First-principles data

We ran ωB97M-V/SMD//B3LYP-D4 with no outer waters on the aqueous conversion of [Cu(C4H13N3)(H2O)]⁺ (roughly tetrahedral, singlet, ligand bound by 3 amine N) to [Cu(C4H13N3)]⁺ (T-shaped, singlet, ligand bound by 3 amine N) (balanced by liquid water; ligand, in any protonation state: diethylenetriamine) (remark: not checked against measurements) and found that its standard-state Gibbs free energy change (25 °C) is -6.7 kJ mol⁻¹.